Computed values

Within rSCAN, RbKAu2C4 (space group I4/mmm) (remark: doubtful: it includes the strain energy of another functional's geometry) is found to have a mixing energy relative to KAuC2 and RbAuC2 in the P4/mmm structure of 4.927 meV per atom.